Calculated properties

r2SCAN+U gives O12TaTl2U3 (space group P-1) a total spin magnetization with SOC of 0.93 μB per formula unit.